Simulation summary

With r2SCAN ΔSCF on r2SCAN+rVV10 geometries, we obtain for an O atom (in ClMoO2; bonded to Mo, and to Ga of the surface) of reacted MoO2Cl2 (split into ClMoO2 (on Ga and O) and Cl (on Zn)) on InGaZnO4 (amorphous, bare surface) (surface coverage 0.86 nm⁻²) (remark: not checked against measurements; one small patch, and a learned potential made the glass; other products may be lower) an EB(O 1s) − EB(O 1s, O bonded to Mo in MoO2Cl2 gas) of -0.34 eV, an O 1s binding-energy shift excluding final-state relaxation, relative to O bound to Mo in gaseous MoO2Cl2 of 0.83 eV and a final-state contribution to the O 1s core-level shift relative to O bonded to Mo in gas-phase MoO2Cl2 of -1.17 eV.